[DFT-r2SCAN] AuPt3Si4Sr2 (P-4m2): shear modulus μ = 48.8 GPa, E = 129 GPa, Poisson's ratio ν = 0.32, theoretical density = 9.51 g/cc, bulk modulus (K) = 122 GPa, universal anisotropy index (5G_V/G_R + K_V/K_R − 6) = 0.56